tetragonal YCuAsO [P4/nmm, no. 129] by DFT-r2SCAN → reflectance dip wavelength 670 nm, reflectivity at the bottom of the spectral dip 9 %
tetragonal strontium magnesium rhodium antimonide Sr2MgRh4Sb3 [P-4m2, no. 115] by DFT-r2SCAN → reflectance dip wavelength 660 nm, reflectivity at the bottom of the spectral dip 51 %
tetragonal hafnium aluminum silicide Hf4AlSi [I422, no. 97] by DFT-r2SCAN → reflectance dip wavelength 510 nm, reflectivity at the bottom of the spectral dip 45 %
LaIrGa [P-62m] by DFT-r2SCAN → reflectance dip wavelength 570 nm, reflectivity at the bottom of the spectral dip 48 %
tetragonal scandium zirconium phosphide ScZr4P5 [I4/mmm, no. 139] by DFT-r2SCAN → reflectance dip wavelength 610 nm, reflectivity at the bottom of the spectral dip 34 %
trigonal lanthanum rhodium selenide LaRhSe [P3m1, no. 156] by DFT-r2SCAN → reflectance dip wavelength 400 nm, reflectivity at the bottom of the spectral dip 37 %
rhombohedral nickel palladium silicide Ni2PdSi4 [R-3m, no. 166] by DFT-r2SCAN → reflectance dip wavelength 500 nm, reflectivity at the bottom of the spectral dip 44 %
monoclinic ZrP2Se [Pm, no. 6] by r2SCAN+rVV10 → reflectance dip wavelength 480 nm, reflectivity at the bottom of the spectral dip 38 %
MgZnAl2 [I4/mmm] by DFT-r2SCAN → reflectance dip wavelength 720 nm, reflectivity at the bottom of the spectral dip 75 %
tetragonal Mg4Pd15Sn intermetallic [P4/mmm, no. 123] by DFT-r2SCAN → reflectance dip wavelength 620 nm, reflectivity at the bottom of the spectral dip 59 %
orthorhombic scandium selenide ScSe3 [Cmcm, no. 63] by r2SCAN+rVV10 → reflectance dip wavelength 530 nm, reflectivity at the bottom of the spectral dip 35 %
orthorhombic HfPTe [Immm, no. 71] by DFT-r2SCAN → reflectance dip wavelength 520 nm, reflectivity at the bottom of the spectral dip 38 %
cubic ZrCo4Rh intermetallic [F-43m, no. 216] by DFT-r2SCAN → reflectance dip wavelength 510 nm, reflectivity at the bottom of the spectral dip 54 %
BaMg6In2 [P4/mmm] by DFT-r2SCAN → reflectance dip wavelength 480 nm, reflectivity at the bottom of the spectral dip 66 %
tetragonal magnesium rhodium zinc boride Mg2Rh4Zn2B [I4/mmm, no. 139] by DFT-r2SCAN → reflectance dip wavelength 510 nm, reflectivity at the bottom of the spectral dip 44 %
trigonal Sc2Ru3Sn intermetallic [P-3m1, no. 164] by DFT-r2SCAN → reflectance dip wavelength 420 nm, reflectivity at the bottom of the spectral dip 41 %
hexagonal ScZrAu2Ga2 intermetallic [P-6m2, no. 187] by DFT-r2SCAN → reflectance dip wavelength 470 nm, reflectivity at the bottom of the spectral dip 43 %
triclinic Mg4Ag2In3 intermetallic [P-1, no. 2] by DFT-r2SCAN → reflectance dip wavelength 650 nm, reflectivity at the bottom of the spectral dip 78 %
orthorhombic yttrium rhodium silicide YRhSi [Pnma, no. 62] by DFT-r2SCAN → reflectance dip wavelength 650 nm, reflectivity at the bottom of the spectral dip 42 %
SrAg2Al [R-3m] by DFT-r2SCAN → reflectance dip wavelength 550 nm, reflectivity at the bottom of the spectral dip 53 %
NdMgSi2 [I41/amd] by DFT-r2SCAN → reflectance dip wavelength 440 nm, reflectivity at the bottom of the spectral dip 50 %
Sr2Ag3Al4Sn [P-4m2] by DFT-r2SCAN → reflectance dip wavelength 480 nm, reflectivity at the bottom of the spectral dip 52 %
orthorhombic YCu3Ga2 intermetallic [Cmmm, no. 65] by DFT-r2SCAN → reflectance dip wavelength 390 nm, reflectivity at the bottom of the spectral dip 44 %
TiNb2Si2 [P4/mbm] by DFT-r2SCAN → reflectance dip wavelength 480 nm, reflectivity at the bottom of the spectral dip 45 %
orthorhombic titanium vanadium carbide TiV3C [Pnma, no. 62] by DFT-r2SCAN → reflectance dip wavelength 530 nm, reflectivity at the bottom of the spectral dip 51 %
tetragonal Sr2Mg4Au3In intermetallic [P-4m2, no. 115] by DFT-r2SCAN → reflectance dip wavelength 720 nm, reflectivity at the bottom of the spectral dip 74 %
tetragonal HfAg3Zn12 intermetallic [P4/mmm, no. 123] by DFT-r2SCAN → reflectance dip wavelength 400 nm, reflectivity at the bottom of the spectral dip 65 %
ScPdAuIn [F-43m] by DFT-r2SCAN → reflectance dip wavelength 490 nm, reflectivity at the bottom of the spectral dip 30 %
triclinic Cu6AuAl2 intermetallic [P-1, no. 2] by DFT-r2SCAN → reflectance dip wavelength 510 nm, reflectivity at the bottom of the spectral dip 46 %
Sc2CuGe2 [P4/mbm] by DFT-r2SCAN → reflectance dip wavelength 410 nm, reflectivity at the bottom of the spectral dip 40 %
orthorhombic V2CrRu3 intermetallic [Cmmm, no. 65] by DFT-r2SCAN → reflectance dip wavelength 660 nm, reflectivity at the bottom of the spectral dip 60 %
AlB2-type CaGa2 [P6/mmm] by DFT-r2SCAN → reflectance dip wavelength 450 nm, reflectivity at the bottom of the spectral dip 32 %